Fe5Pt2PdNi2 in Pmmm, (110) surface, 4.3 Å film; PBEsol+DMFT; largest lasting magnetic moment of any d shell in the paramagnetic regime: 2.800 μ_B; largest unscreened (instantaneous) d-shell local moment: 2.945 μ_B
(001) K2Ag2GeS4 surface in Fddd, thickness t = 15.5 Å; HSE12s; calculated minimum vertical band gap: 3.176 eV
GaAl4As3Sb2 in I-4m2, Sn substituting for Al (site 1 of 2), 1 in 20; DFT-HSE06 (remark: doubtful: it includes the strain energy of another functional's geometry); substitutional energy: 1.77 eV
ZnAs2 in P21/c; DFT-HSE06; calculated largest gap near E_F: 0.901 eV; calculated E_gap (HOMO-LUMO): 0.901 eV; vs lab value: band gap = 0.92 eV
(110) Zr5MoRh4 surface in P4/mmm, thickness t = 7.0 Å; PET-OMat-S (machine-learned potential); E_surf: 1.53 J/m²
AlCl3, sheet; r²SCAN+rVV10; E_vac − E_VBM: 8.28 eV
Hf3WAl8 in Cm, neutral Hf vacancy (next to 12 Al and 4 Hf), simulation box of 36 atoms; optB88-vdW; density of electronic states g(E) within roughly 0.4 eV on either side of the Fermi level: 0.483 states/eV per atom
(001) Zr2IrP surface in P2_1/m, thickness t = 7.1 Å; DFT-r2SCAN; WF: 2.48 eV
Ir3Pt in P4/mmm, neutral Ir vacancy (next to 12 Ir), 48-atom simulation cell, Ir-rich chemical potentials; PET-MAD-S 1.6 (machine-learned potential); formation energy E_f: 1.60 eV
YCuP, (11-20) surface slab, approximately 8 Å thick, indexed in the ordered unit cell, with Au on the outermost Cu sites; DFT-HSE06; WF: 4.50 eV
TaVIr2Ge2 in Pm, neutral Ir-on-Ta antisite defect (site 2 of 4), simulation box of 48 atoms; DD-RSH-CAM; calculated largest gap near E_F: 0.805 eV; calculated E_gap (HOMO-LUMO): 0.805 eV
Ca2RuSi2 in C2/m; DFT-HSE06; density of electronic states g(E) within roughly 0.4 eV on either side of the Fermi level: 0.390 states/eV per atom
BaCrO4 in Cmcm, (001) surface, 4.0 Å film; optB88-vdW (remark: doubtful: it includes the strain energy of another functional's geometry); E_surf: 0.42 J/m²
Y2Nb16C9 in C2/m, two solute atoms near each other; PET-OMat-S (machine-learned potential); pair binding energy (negative = bound): -0.075 eV
Sn2AsSe2 in C2/m; rev-vdW-DF2; density of electronic states g(E) within roughly 0.4 eV on either side of the Fermi level: 0.314 states/eV per atom
(110) Rb3RhH6 surface in Fm-3m, thickness t = 9.1 Å; DFT-r2SCAN; calculated minimum vertical band gap: 2.334 eV
AuPd2InSn2, (10-10) film, about 12 Å thick (on the ordered crystal's own axes), with Pb for the outermost Sn; DFT-r2SCAN (remark: doubtful: the cells may differ in a second way, such as a distortion that only some of them made, so their differences needn't come from the stated change); WF: 3.93 eV
AlB2N3 in P6_3/mcm, isolated sheet, 5-layer-thick film; DFT-r2SCAN; E_vac − E_VBM: 5.51 eV
Fe2BiSb3F16 in Cm; DFT-HSE06; total magnetic moment per atom: 0.36 μB/atom
Ge6SSe4Te in P3m1, neutral Se-on-Ge antisite defect (site 6 of 6), 48-atom simulation cell, with respect to the elemental phases; rev-vdW-DF2 (remark: doubtful: it includes the strain energy of another functional's geometry); formation energy E_f: 2.03 eV
InAl5N4P2 in Cm, neutral Al vacancy (site 5 of 5), simulation box of 36 atoms; DFT-r2SCAN; density of electronic states g(E) within roughly 0.4 eV on either side of the Fermi level: 0.146 states/eV per atom
TiRu5Si4 in P4/mmm, (101) surface, 8.6 Å film; DFT-HSE06; calculated band-gap energy: 0.00 eV
(110) SrV3O8 surface in C2/m, thickness t = 9.3 Å; DFT-r2SCAN; maximum spin magnetic moment on a single atom: 0.621 μ_B
AuAlClBr3 in P1; DFT (LDA); average electron effective mass: 0.44 m₀